[DD-PBE0 on HSE06 geometries] wurtzite gallium mononitride, pair made of In at the Ga position and B at the Ga position, charge +1, spin 1/2, about C1 symmetry, nucleus: Ga with 4 N at 1.91 to 1.93 Å, 1.93 Å from the atom with the most spin (remark: the isotropic part lacks core polarization): ⁶⁹Ga isotropic hyperfine coupling = -93.3 MHz, ⁶⁹Ga anisotropic hyperfine parameter b (A∥ = a + 2b) = -0.91 MHz
[r2SCAN on HSE06 geometries] ZB gallium monoarsenide, W interstitial, charge +2, spin 1, about C3v symmetry, nucleus: Ga with 4 As at 2.44 to 2.48 Å, 4.72 Å from the atom with the most spin, mean of 6 alike (remark: the isotropic part lacks core polarization; in a test radical the isotropic part was over 25% off the all-electron value): ⁶⁹Ga isotropic hyperfine coupling = 8.59 MHz, ⁶⁹Ga anisotropic hyperfine parameter b (A∥ = a + 2b) = 0.93 MHz